{"compound": "trigonal niobium(II) sulfide (NbS)", "space_group": "#156", "system": "Cd-for-Nb substitution (Cd_Nb), 1-in-18 replacement", "method": "PBEsol", "substitution energy [eV]": 2.7}